Computed values

According to r²SCAN, ordered Ga₀.₇₅Al₀.₂₅N in P6₃mc has a modulus of rigidity (G) of 118 GPa and a Young's modulus E of 296 GPa.

At the r2SCAN+rVV10 level, Na6LiSc14As7S14 in R3 shows a modulus of rigidity (G) of 30 GPa and a Young's modulus E of 77 GPa.